Simulation summary

β-Si3N4(0001) with 6.0 F and 6.0 NH per nm², recoil ejection of NH from the surface, kick 50° from the outward normal at a random open azimuth to the group NH as a whole, which has 2 N-Si bonds to the surface and whose N lies 1.32 Å below the highest atom, 1.50 nm² cell at 0 K, one trajectory after a recoil of 11.63 eV | r²SCAN molecular dynamics | Δz(NH, t = 7.16 fs) 0.52 angstrom | Δz(NH, t = 19.71 fs) 1.01 angstrom | Δz(NH, t = 43.71 fs) 1.51 angstrom | Δz(NH, t = 64.84 fs) 2.02 angstrom | Δz(NH, t = 80.56 fs) 2.52 angstrom | Δz(NH, t = 94.06 fs) 3.04 angstrom